Calculated properties

1. K<sub>2</sub>YSbS<sub>4</sub> in P2/m, monoclinic, neutral antimony-on-sulfur antisite defect (next to 2 Sb and 1 Y), 32-atom supercell: WC net spin moment of the cell 0.967 μB, largest spin moment on one atom 0.237 μB
2. Tl<sub>2</sub>SnTe<sub>5</sub> in Fmmm, orthorhombic, antimony substituting for tellurium (4-fold site), site fraction 1/20: PBEsol (remark: doubtful) net spin moment of the cell 0.361 μB, largest spin moment on one atom 0.071 μB